When WC-type VN is calculated with DFT (PBEsol) (remark: doubtful), the density of states within about 0.2 eV of the Fermi energy is 0.156 states/eV per atom. When the (001) surface of MnP-type PdGe (Pnma) (6.2 Å film) is calculated with DFT (PBEsol), the density of states within about 0.2 eV of the Fermi energy is 0.506 states/eV per atom. When a (110)-oriented film of Li2GaPTe (about 10 Å thick, orientation given in the ordered crystal's axes, with silver in place of the outermost lithium) is calculated with r2SCAN meta-GGA, the density of states within about 0.2 eV of the Fermi energy is 0.271 states/eV per atom. When rock-salt InN (Fm-3m) is calculated with DFT-LDA, the density of states within about 0.2 eV of the Fermi energy is 0.041 states/eV per atom. We ran DFT (PBEsol) on the TaNbAl6(0 1 0) surface (C2/m, No. 12) (thickness t = 5.7 Å) and found that its density of states within about 0.2 eV of the Fermi energy is 0.657 states/eV per atom. We ran DFT (PBE) on Janus PtSSe (remark: doubtful) and found that its density of states within about 0.2 eV of the Fermi energy is 0.146 states/eV per atom. When the (110) surface of RuCoSi2 (P4/mmm) (8.2 Å film) is calculated with DFT (PBE), the density of states within about 0.2 eV of the Fermi energy is 0.409 states/eV per atom. When the MnVO4(1 0 0) surface (Cmmm, No. 65) (thickness t = 6.3 Å) is calculated with DFT (PBEsol), the density of states within about 0.2 eV of the Fermi energy is 0.411 states/eV per atom, the spin polarization near the Fermi level is -27.26 % and the maximum site-projected spin moment is 2.602 μB. We ran DFT (PBE) on the (10-10) surface of TiNbC2 (R-3m) (3.6 Å film) and found that its density of states within about 0.2 eV of the Fermi energy is 0.385 states/eV per atom. We ran DFT (PBEsol) on PdNi3 (Pmmn, No. 59) and found that its density of states within about 0.2 eV of the Fermi energy is 1.933 states/eV per atom, its spin polarization near the Fermi level is -82.69 % and its maximum site-projected spin moment is 0.693 μB. When the NbPS(0 0 1) surface (Immm, No. 71) (thickness t = 11.9 Å) is calculated with DFT (PBE), the density of states within about 0.2 eV of the Fermi energy is 0.308 states/eV per atom. When IrCoAl2 (Fm-3m, No. 225) is calculated with WC, the density of states within about 0.2 eV of the Fermi energy is 0.397 states/eV per atom and the mean Fermi speed is 3.460 10⁵ m/s.